compound; symmetry; system; theory; mean atomic volume [Å3/atom]
CoNi2Cu3Sn2; Pm, No. 6; -; LDA; 13
In4P2AsSb; Pm, No. 6; +0.75% strain applied along the [001] axis; PET-OMat-S (machine-learned potential); 30
WPb2; P6222, No. 180; at 1.5 gigapascals; PET-OMAD-S (machine-learned potential); 21
Pb3Si; R3m, No. 160; -; r²SCAN; 36